Simulation summary

| compound | case | theory | remark | result |
|---|---|---|---|---|
| amorphous In-Ga oxide (In:Ga = 1:5) | Ga atom (bonded to 4 O at 1.78 to 1.95 Å), defect-free, quenched sample 6 | HSE06 on r²SCAN geometries | such values missed their lab check; a learned potential made the glass | C_Q(⁷¹Ga) 22.1 MHz |
| amorphous Ga-Zn mixed oxide with a molar Ga-to-Zn ratio of 5:1 | Ga atom (bonded to 5 O; 3.67 Å from the defect) at an O vacancy holding one H (charge +1; as H on metal; the missing O was bonded to 3 Ga; nearest metals Ga at 1.6 Å, Ga at 1.9 Å, Ga at 2.3 Å, Ga at 3.2 Å and Ga at 3.6 Å) | HSE06 on r²SCAN geometries | such values missed their lab check; a learned potential made the glass; includes a lasting rearrangement of the glass | C_Q(⁷¹Ga) 14.3 MHz |
| amorphous Ga-Zn mixed oxide with a molar Ga-to-Zn ratio of 2:1 | Ga atom (bonded to 4 O at 1.81 to 1.94 Å), pristine structure from quench run 3 | r2SCAN | such values missed their lab check; a learned potential made the glass | C_Q(⁷¹Ga) 15.9 MHz; quadrupolar asymmetry 0.56 |
| amorphous In-Ga mixed oxide with a molar In-to-Ga ratio of 1:2 | Ga atom (with a share of the trapped electrons; neighbours O at 1.82, 1.96 and 2.01 Å; nearest metal In at 2.64 Å; 1.63 Å from the defect) at an O vacancy (charge 0; the missing O was bonded to 2 In and 1 Ga; nearest metals Ga at 1.6 Å, In at 1.7 Å, In at 2.7 Å, In at 2.9 Å and Ga at 3.4 Å) | LAK on r²SCAN geometries | such values missed their lab check; a learned potential made the glass | C_Q(⁷¹Ga) -30.7 MHz; quadrupolar asymmetry 0.63 |
| amorphous Ga2O3 | Ga atom (bonded to 4 O at 1.79 to 1.92 Å), defect-free, quenched sample 7 | r2SCAN | such values missed their lab check; a learned potential made the glass | C_Q(⁷¹Ga) -19.1 MHz; quadrupolar asymmetry 0.61 |
| amorphous multicomponent oxide with In, Ga and Zn cations in a mole ratio of 2:3:1 | Ga atom (bonded to 4 O at 1.80 to 1.91 Å), pristine structure from quench run 8 | r2SCAN | such values missed their lab check; a learned potential made the glass; the sign means little, as η is near 1 | C_Q(⁷¹Ga) -15.9 MHz; quadrupolar asymmetry 0.97 |